Computed values

DD-PBE0 on HSE06 geometries run on quartz (silicon(IV) oxide) (space group P3₂21, #154), point defect Hᵢ, charge 0, spin 1/2, about C2 symmetry, nucleus: O with 2 Si at 1.61 Å, 2.31 Å from the atom with the most spin, mean of 2 alike (remark: this charge is never the stable one) finished: ¹⁷O isotropic hyperfine coupling constant = -30.9 MHz, axial component of the ¹⁷O hyperfine tensor, (A∥ − A_iso)/2 = -4.36 MHz, electric quadrupole interaction constant eQV_zz/h of O-17 = -5.64 MHz, net spin within the atom's Voronoi cell = 0.024 electrons